Calculated properties

- intermetallic Mg3Pd3Sn in No. 65: r2SCAN heat of formation -0.60 eV atom⁻¹
- barium manganese tin oxide Ba2MnSnO6 in No. 225: r2SCAN+U heat of formation -2.47 eV atom⁻¹
- titanium iron aluminum oxide Ti4FeAl2O in No. 164: r2SCAN heat of formation -0.84 eV atom⁻¹
- intermetallic La12Co6Pt in No. 204: r2SCAN heat of formation -0.08 eV atom⁻¹
- barium americium tantalum oxide Ba2AmTaO6 in No. 12: r2SCAN heat of formation -3.26 eV atom⁻¹
- GdCu3(OH)6Cl3 in P-3m1: r2SCAN heat of formation -1.34 eV atom⁻¹
- intermetallic Ti8CrBi2 in No. 71: r2SCAN heat of formation -0.05 eV atom⁻¹
- lanthanum copper germanide LaCuGe in No. 187: r2SCAN heat of formation -0.72 eV atom⁻¹
- francium cobalt vanadium fluoride FrCoVF6 in No. 12: r2SCAN+U heat of formation -2.94 eV atom⁻¹
- intermetallic YSc15Zr4 in No. 123: r2SCAN heat of formation 0.08 eV atom⁻¹
- Ag2SbBS4 in No. 31: r2SCAN heat of formation -0.26 eV atom⁻¹
- SrPtZnGa in R3m: r2SCAN heat of formation -0.70 eV atom⁻¹